DFT results

wurtzite ZnO (No. 186), silicon substitutional on zinc adjacent to a chlorine substitutional on oxygen; DFT (r2SCAN); minimum computed energy of the pair at 3.23 Å relative to the pair at its shortest separation (total charge +3) -0.45 eV; minimum computed energy of the pair at 3.79 Å relative to the pair at its shortest separation (total charge +3) -0.71 eV; minimum computed energy of the pair at 4.57 Å relative to the pair at its shortest separation (total charge +3) -0.84 eV
zinc-blende InP, nitrogen substitutional on phosphorus adjacent to a cadmium substitutional on indium; DFT (r2SCAN); minimum computed energy of the pair at 4.9 Å relative to the pair at its shortest separation (total charge -1) 0.13 eV
hexagonal GaN, calcium substitutional on gallium adjacent to a beryllium substitutional on gallium; DFT (r2SCAN); minimum computed energy of the pair at 4.5 Å relative to the pair at its shortest separation (total charge -2) -0.06 eV
m-HfO₂, zirconium substitutional on hafnium adjacent to a strontium substitutional on hafnium; DFT (r2SCAN); minimum computed energy of the pair at 4.54 Å relative to the pair at its shortest separation (total charge -2) 0.02 eV
wurtzite AlN (No. 186), aluminum-site vacancy adjacent to a beryllium substitutional on aluminum; DFT (r2SCAN) (remark: Be_Al–v_Al(-4) may not be converged; Be_Al–v_Al can rearrange into a lower defect); minimum computed energy of the pair at 4.37 Å relative to the pair at its shortest separation (total charge -4) -0.43 eV
2H-MoS₂, oxygen substitutional on sulfur adjacent to an oxygen substitutional on sulfur; DFT (r2SCAN); minimum computed energy of the pair at 4.44 Å relative to the pair at its shortest separation (total charge 0) 0.23 eV; minimum computed energy of the pair at 4.77 Å relative to the pair at its shortest separation (total charge 0) 0.21 eV
C (Fd-3m), As on C's site next to B on C's site; DFT (r2SCAN); minimum computed energy of the pair at 2.52 Å relative to the pair at its shortest separation (total charge 0) -0.15 eV; minimum computed energy of the pair at 2.95 Å relative to the pair at its shortest separation (total charge 0) -0.01 eV; minimum computed energy of the pair at 3.56 Å relative to the pair at its shortest separation (total charge 0) 0.20 eV
cubic Sc₂O₃, nitrogen substitutional on oxygen adjacent to a magnesium substitutional on scandium; DFT (r2SCAN); minimum computed energy of the pair at 3.87 Å relative to the pair at its shortest separation (total charge -2) -0.36 eV; minimum computed energy of the pair at 4.0 Å relative to the pair at its shortest separation (total charge -2) -0.34 eV; minimum computed energy of the pair at 4.41 Å relative to the pair at its shortest separation (total charge -2) -0.35 eV
CuAu-I ordered In₀.₅Ga₀.₅As, silicon substitutional on gallium adjacent to a silicon substitutional on gallium, ordered alloy; DFT (r2SCAN) (remark: Si_Ga–Si_Ga(+2) can rearrange into a lower defect); minimum computed energy of the pair at 5.87 Å relative to the pair at its shortest separation (total charge +2) -0.11 eV; minimum computed energy of the pair at 5.92 Å relative to the pair at its shortest separation (total charge +2) -0.14 eV
4H-SiC, gallium substitutional on silicon adjacent to a fluorine substitutional on carbon; DFT (r2SCAN); minimum computed energy of the pair at 3.61 Å relative to the pair at its shortest separation (total charge +2) 1.12 eV
alpha-Al₂O₃, silicon substitutional on aluminum adjacent to a lanthanum substitutional on aluminum; DFT (r2SCAN); minimum computed energy of the pair at 3.85 Å relative to the pair at its shortest separation (total charge +1) 0.39 eV
diamond cubic Si (No. 227), substitutional zinc adjacent to substitutional germanium; DFT (r2SCAN); minimum computed energy of the pair at 3.85 Å relative to the pair at its shortest separation (total charge -2) 0.06 eV; minimum computed energy of the pair at 4.52 Å relative to the pair at its shortest separation (total charge -2) 0.03 eV; minimum computed energy of the pair at 5.45 Å relative to the pair at its shortest separation (total charge -2) 0.04 eV
cubic Y₂O₃, yttrium–oxygen divacancy; DFT (r2SCAN); minimum computed energy of the pair at 4.0 Å relative to the pair at its shortest separation (total charge -1) 1.58 eV; minimum computed energy of the pair at 4.22 Å relative to the pair at its shortest separation (total charge -1) 1.70 eV; minimum computed energy of the pair at 4.47 Å relative to the pair at its shortest separation (total charge -1) 1.81 eV; minimum computed energy of the pair at 4.49 Å relative to the pair at its shortest separation (total charge -1) 1.79 eV; minimum computed energy of the pair at 4.5 Å relative to the pair at its shortest separation (total charge -1) 1.42 eV; minimum computed energy of the pair at 4.51 Å relative to the pair at its shortest separation (total charge -1) 1.59 eV
monoclinic ZrO₂, niobium substitutional on zirconium adjacent to a carbon substitutional on oxygen; DFT (r2SCAN); minimum computed energy of the pair at 4.63 Å relative to the pair at its shortest separation (total charge -1) 1.01 eV; minimum computed energy of the pair at 4.94 Å relative to the pair at its shortest separation (total charge -1) 1.03 eV
cuprite (Cu₂O), sodium substitutional on copper adjacent to a nitrogen substitutional on oxygen; DFT (r2SCAN); minimum computed energy of the pair at 3.52 Å relative to the pair at its shortest separation (total charge -1) -0.98 eV